DFT results

Co<sub>3</sub>FeMgO<sub>8</sub> (R-3m, #166), neutral O-site vacancy (4-fold site), 26-atom cell; DFT-r2SCAN; N(E) within ~0.4 eV of E<sub>F</sub> 0.417 states/eV per atom; spin polarisation in the vicinity of the Fermi level -3.35 %; net spin magnetization integrated over the cell 12.87 Bohr magnetons; maximum spin magnetic moment on a single atom 3.870 Bohr magnetons